First-principles data

HSE06 ΔSCF on r2SCAN geometries gives the Cl_{O}-H_{i} associate in monoclinic ZrO2 in P21/c, monoclinic (charge +2, on the O site with 3 Zr at 2.05 to 2.16 Å, atom: Zr with 6 O at 2.04 to 2.27 Å and 1 Cl at 2.68 Å, 2.7 Å from the defect) (remark: such values missed their lab check, which had only other elements) a core-level Zr 3d binding-energy shift (relative to the perfect crystal) of 0.55 eV.
r2SCAN ΔSCF on HSE06 geometries predicts that a Zr atom (bonded to 7 O at 2.02 to 2.31 Å; 2.2 Å from the defect's centre; 6.3 Å into the orthorhombic Hf0.5Zr0.5O2 from the interface) at an O vacancy (charge +2; 5.7 Å into the orthorhombic Hf0.5Zr0.5O2 from the interface) in a stack of orthorhombic Hf0.5Zr0.5O2(100) on amorphous SiO2 (remark: atoms' shifts narrowly missed their lab check; one small model of the interface; the alloy is an ordered stand-in; atoms move off their sites; the defect has rebonded away from its first site) has a core-level Zr 3d binding-energy shift (relative to the mean line inside the orthorhombic Hf0.5Zr0.5O2 without the defect) of 0.44 eV.